{"compound": "Sr3NiScO6", "space_group": "C2/c", "method": "r2SCAN+U", "maximum local magnetic moment [Bohr magnetons]": 0.97, "saturation magnetic polarisation J_s [T]": 0.08, "energy of the lowest non-ferromagnetic order relative to the ferromagnetic state [meV per magnetic atom]": 1}
{"compound": "NiMn2F6", "space_group": "C2/m", "method": "r2SCAN+U", "maximum local magnetic moment [Bohr magnetons]": 4.26, "saturation magnetic polarisation J_s [T]": 0.00, "energy of the lowest non-ferromagnetic order relative to the ferromagnetic state [meV per magnetic atom]": -16}
{"compound": "monoclinic Cl2H5NV", "space_group": "P21/m, no. 11", "method": "r2SCAN+rVV10", "maximum local magnetic moment [Bohr magnetons]": 1.81, "saturation magnetic polarisation J_s [T]": 0.00, "energy of the lowest non-ferromagnetic order relative to the ferromagnetic state [meV per magnetic atom]": -265.1}
{"compound": "Mn2MoO2(BO3)", "space_group": "Pbam", "method": "r2SCAN+U", "maximum local magnetic moment [Bohr magnetons]": 4.22, "saturation magnetic polarisation J_s [T]": 0.00, "energy of the lowest non-ferromagnetic order relative to the ferromagnetic state [meV per magnetic atom]": -86}
{"compound": "rhombohedral AgF6Ni2Rb", "space_group": "R32, no. 155", "method": "r²SCAN", "maximum local magnetic moment [Bohr magnetons]": 1.69, "saturation magnetic polarisation J_s [T]": 0.00, "energy of the lowest non-ferromagnetic order relative to the ferromagnetic state [meV per magnetic atom]": -99}
{"compound": "cubic Ni7O8", "space_group": "Fm-3m, no. 225", "method": "r2SCAN+U", "maximum local magnetic moment [Bohr magnetons]": 1.66, "saturation magnetic polarisation J_s [T]": 0.00, "energy of the lowest non-ferromagnetic order relative to the ferromagnetic state [meV per magnetic atom]": -106.6}
{"compound": "hexagonal Fe3Li2Ni9P3Si4", "space_group": "P-6, no. 174", "method": "r²SCAN", "maximum local magnetic moment [Bohr magnetons]": 2.43, "saturation magnetic polarisation J_s [T]": 0.00, "absolute value of the spin polarization at E_F [%]": 0.0, "energy of the lowest non-ferromagnetic order relative to the ferromagnetic state [meV per magnetic atom]": -9}
{"compound": "tetragonal Ga4MnPd", "space_group": "P4/nbm, no. 125", "method": "r²SCAN", "maximum local magnetic moment [Bohr magnetons]": 3.70, "saturation magnetic polarisation J_s [T]": 0.00, "absolute value of the spin polarization at E_F [%]": 0.0, "energy of the lowest non-ferromagnetic order relative to the ferromagnetic state [meV per magnetic atom]": -33}